Computed values

1. CaF2 [Fm-3m], O on F's site next to O on F's site, charge +1, D2h symmetry: RPBE at r2SCAN's lattice bond length O-O (at the defect) 1.354 Å
2. bixbyite In₂O₃, defect pair of an O interstitial and W replacing In, charge +3, C1 symmetry: PBEsol at r2SCAN's lattice bond length O-O (at the defect) 1.455 Å